Task: estimate the DFT (PBEsol) result for CoNiSi2 [Pmm2, #25].
Answer: a-axis lattice constant 2.853 Å, lattice parameter b 3.304 Å, c-axis lattice parameter 4.704 Å, density 6.509 g/cc, average nearest-neighbor distance 2.337 Å and minimum interatomic distance 2.336 Å

Task: estimate the DFT (PBE) result for the (110) surface of FeCoPd2 [Pmmm] (4.4 Å film).
Answer: density of electronic states g(E) within roughly 0.2 eV on either side of the Fermi level 1.121 states/eV per atom, spin polarisation near the Fermi level -68.70 % and highest spin magnetic moment among all atomic sites 3.114 Bohr magnetons

Task: estimate the r²SCAN+SOC result for a neutral Ti monovacancy (VTi) in ZrTi2N3 [I4/mmm, #139] (30-atom host supercell).
Answer: density of electronic states g(E) within roughly 0.4 eV on either side of the Fermi level 0.274 states/eV per atom

Experimentally, bulk AgGaS2 (I-42d) has a band gap of 2.56 eV.
Task: estimate the HSE06@PBE result for tetragonal AgGaS2(110) (film 8.0 angstroms in thickness).
Answer: calculated direct band gap 2.810 eV

Task: estimate the revPBE result for a (10-10) surface slab of Ni (~9 Å thick, outermost Ni replaced by Cu).
Answer: density of electronic states g(E) within roughly 0.2 eV on either side of the Fermi level 1.607 states/eV per atom, spin polarisation near the Fermi level -77.12 % and highest spin magnetic moment among all atomic sites 0.687 Bohr magnetons

Task: estimate the PET-OMat-S (machine-learned potential) result for B3P2N [Cmc2_1, #36].
Answer: polycrystalline longitudinal sound velocity 11.97 km s⁻¹, polycrystalline transverse sound velocity 7.740 km s⁻¹ and elastic Debye temperature θD 1191 K

Task: estimate the optB88-vdW result for W4Mo(110) [C2/m, #12] (film 12.7 angstroms in thickness).
Answer: E_vac − EF 4.64 eV

Task: estimate the DFT (PBE) result for the (11-20) surface of WMoB4 [R3m] (9.0 Å film) (remark: doubtful: it includes the strain energy of another functional's geometry).
Answer: γ_surf 3.05 J/m2

Task: estimate the DFT (PBE) result for In3AlGa2P2As4 [C222, #21] (remark: doubtful: the gap is so narrow that the bands may be inverted).
Answer: hole eff. mass (directional harmonic avg.) 0.061 m₀

Task: estimate the DFT (PBEsol) result for a S atom occupying a Cl lattice site (SCl) in a sheet of ZrNCl (1 of 8 replaced).
Answer: a-axis lattice constant 3.510 Å, lattice parameter b 4.107 Å, thickness t measured between outermost atomic centres 5.657 Å, avg. dopant–NN distance (2 neighbors) 2.592 Å and change in the in-plane area per atom -0.141 %

Q: What does DFT-LDA give for a sheet of CrSBr [Pmmn] (2 layers)?
A: The cleavage energy is 0.16 J/m2.

Task: estimate the DFT (PBE) result for Cs2PdI2F4 [C2/m].
Answer: mean atomic volume 31.8 Å^3/atom

Task: estimate the EAM (force field) result for L10 NiCu(110) [P4/mmm, #123] (film 7.1 angstroms in thickness).
Answer: γ_surf 2.67 J/m2

Task: estimate the r2SCAN meta-GGA result for NiFe(100) [C2, #5] (film 6.0 angstroms in thickness).
Answer: magnetization M 1.82 μB/atom

Q: What does DFT (PBE) give for a neutral Zn antisite on the Cd site (ZnCd) in Mg4CdZnO6 [P-3m1, #164] (relative to the pure elements, supercell of 48 atoms) (remark: doubtful: it includes the strain energy of another functional's geometry)?
A: The ΔEf is -0.78 eV.

Q: What does DFT (PBE) give for the (010) surface of Sc5InN6 [C2/m] (9.7 Å film)?
A: The γ_surf is 2.54 J/m2.

Q: What does DFT (PBEsol) give for the (11-20) surface of Cd2SeTe [P3m1] (4.4 Å film)?
A: The γ_surf is 0.23 J/m2.

Task: estimate the MACE-MPA-0 (machine-learned potential) result for PtBi2(100) [I4/mmm, #139] (film 6.8 angstroms in thickness).
Answer: γ_surf 0.48 J/m2

Task: estimate the HSE06+D3(BJ) result for a sheet of InTe [P-6m2] (3 layers).
Answer: E_vac − E_CBM 3.82 eV

Q: What does DFT (PBEsol) give for Au2BrCl [I4_1md, #109]?
A: The formation energy per atom is -0.16 eV atom⁻¹.

Q: What does DFT (PBEsol) give for LaIrP(110) [I4_1md, #109] (film 4.4 angstroms in thickness)?
A: The average nearest-neighbor distance is 2.443 Å, the film thickness (nucleus to nucleus) is 3.004 Å and the minimum interatomic distance is 2.211 Å.

Q: What does DFT (PBE) give for InBNAs(11-20) [R3m, #160] (film 6.9 angstroms in thickness) (remark: doubtful: it includes the strain energy of another functional's geometry)?
A: The γ_surf is 0.70 J/m2.

Q: What does DFT-LDA give for NaCl-type LiH(110) (film 5.7 angstroms in thickness)?
A: The E_vac − E_CBM is 1.55 eV.

Q: What does DFT (PBEsol) give for the (110) surface of BN [F-43m] (7.7 Å film)?
A: The average nearest-neighbor distance is 1.510 Å, the film thickness (nucleus to nucleus) is 6.371 Å and the minimum interatomic distance is 1.454 Å.